compound  symmetry  method  cell volume per atom [Å³/atom]
AlGa<sub>2</sub>P<sub>2</sub>As  #119  GGA-PBEsol  21.1